DFT results

At the PET-OMAD-S (machine-learned potential) level, SrCaSnPbTe4 (No. 10) shows an excess enthalpy over a mechanical mixture of P2/m SrCaSn2Te4 and P2/m SrCaPb2Te4 of -2.946 meV/atom.